## Ta2NbVN4 (P4mm)
HSE06 results
remark: not the ground state; doubtful
calculated band gap: 0.00 eV